Calculated properties

When the reaction O-H* + SiH2Cl2 → O-SiH2Cl* + HCl on amorphous Al2O3 surface with an OH density of 7.2 nm⁻² (1.11 nm² supercell) is calculated with HSE06-D3(BJ)//r2SCAN+rVV10 (remark: r2SCAN+rVV10 missed its lab check on barriers; includes a surface proton's move; one patch of a glass that a learned potential made; other bonds change too; the saddle covers only part of the step; the slab has a lower form), the activation barrier (from the adsorbed state) is 0.20 eV.